DFT results

Mo13W2Ta in P4/mmm
functional: PET-MAD-S 1.6 (machine-learned potential)
remark: without LO-TO splitting
ω_max(Γ): 228 1/cm

Pd3ScMg2 in P4/mmm
functional: r²SCAN
remark: without LO-TO splitting
ω_max(Γ): 302 1/cm

ZnIn2GeAs4 in I-42m
functional: PBEsol
remark: without LO-TO splitting
ω_max(Γ): 248 1/cm

HfSi3C2Ge2 in P-4m2
functional: SevenNet-l3i5 (machine-learned potential)
remark: without LO-TO splitting
ω_max(Γ): 843 1/cm

C8H4As2 in P21/c
functional: HSE06+D3
remark: without LO-TO splitting
ω_max(Γ): 3208 1/cm

SnGaYSi in P4/mmm
functional: PBEsol
remark: without LO-TO splitting
ω_max(Γ): 291 1/cm

Zr4Co4AlIn in C2/m
functional: MACE-MPA-0 (machine-learned potential)
remark: without LO-TO splitting
ω_max(Γ): 336 1/cm

Pd3Co3Fe in R3m
functional: EAM (force field)
remark: without LO-TO splitting
ω_max(Γ): 267 1/cm